Computed values

Formula; System; Theory; Remark; Integrated IR absorption intensity per cell, polarised along the surface normal [km/mol]
amorphous SiO₂ with a surface OH density of 4.1 nm⁻²; band of the O-H stretch of weakly hydrogen-bonded OH bonded to Si (one mode per cell) at the reacting site before the step O-H* + (O)2Hf(C5H5)(NMe2)* → (O)3Hf(C5H5)* + HNMe2 (earlier: HfCp(NMe2)3 binds at O-H and loses NMe2 as HNMe2, then the grafted group loses NMe2 as HNMe2 to another O-H), cell area 1.5 nm²; rev-vdW-DF2; "not checked against measurements; one small patch, and a learned potential made the glass"; 0.4